TiCu in P4/nmm by GGA-PBEsol → bulk modulus B0 133 GPa
Cd2Ge2As3P in C2, (310) surface by r²SCAN → surface energy γ 0.66 J/m^2
Hf6NiAl2 in P-62m, (11-21) surface, NM calculation by r²SCAN → surface energy γ 2.00 J/m^2
NdScBr3 in C2/m by r²SCAN → ion-clamped dielectric constant (r²SCAN) 7.39
cadmium monosulfide (CdS) in P6_3mc by r2SCAN, static, by perturbation theory → static SHG coefficient d for parallel polarizations in the optimal direction 15.75 pm/V, static powder SHG coefficient 8.88 pm/V
orthorhombic magnesium silicon nitride by Boltzmann equation in the hybrid HSE06 → off-diagonal fraction κOD/κL at room temperature from phonon Boltzmann transport at the HSE06 level 0.54 %, ratio of largest to smallest principal lattice thermal conductivity at room temperature from the phonon Boltzmann equation at the HSE06 level 1.14, HSE06-BTE phonon thermal conductivity at room temperature, minimised over all directions 53.64 W m-1 K-1, mode-averaged relative phonon linewidth ⟨Γ/ω⟩ (HSE06 + BTE, 300 K) 0.42 %, orientation-averaged phonon thermal conductivity at room temperature calculated with the HSE06 hybrid functional 58.5 W m-1 K-1; vs experimental value: thermal conductivity 21.9 W/(m K) (ceramic)
Ca2CdSe3 in Cc by HSE → calculated band gap 3.21 eV
Ca5Cu2N4 in P4/ncc by r2SCAN+rVV10 → total magnetic moment per atom 0.00 μB per atom
Ba2YInSe5 in Cmc2_1 by r²SCAN → BTE-calculated LTC along the a axis at room temperature using r2SCAN 2.60 W m-1 K-1, r2SCAN lattice thermal conductivity κL in the b direction at room temperature from the phonon Boltzmann equation 0.84 W m-1 K-1, lattice contribution to the c-axis thermal conductivity at room temperature from Boltzmann transport theory at the r2SCAN level 1.13 W m-1 K-1, κ-weighted median phonon MFP (r2SCAN, BTE, 300 K) 20.0 nm, isotopically pure average lattice thermal conductivity at room temperature (r2SCAN, BTE) 1.54 W m-1 K-1, proportion of heat-carrying phonon scattering due to four-phonon interactions in an r2SCAN BTE calculation at room temperature 7.5 %
NbMo in Pm-3m by r²SCAN → √⟨v_F²⟩ 9.02 10⁵ m/s, ωp,a 8.41 eV, ωp (E ∥ b) 8.41 eV, intraband plasma frequency for c-axis polarisation 8.41 eV
GaAlO2 in R-3m, (0001) surface by r²SCAN → work function φ 4.24 eV
full-Heusler Co2MnSi, double counting: fixed, bands: r2scan, kelvin: 600, wavelength: 5000 by r2SCAN+DMFT at 600 K with a fixed double counting → Eg from paramagnetic DMFT optics 0.0 eV, 5000 nm optical reflectivity within DMFT 79 %, α(5000 nm) from DMFT 21.1 per μm, ∫σ_DMFT(ω)dω/∫σ_band(ω)dω for ħω below 0.5 eV 39 %, solar absorptance αs of a planar surface (DMFT) 43 %, visible light transmittance of a 10 nm metal film (DMFT) 18 %; vs experimental value: Co2MnSi (full-Heusler, Fm-3m): band gap 0 eV (metallic, no gap)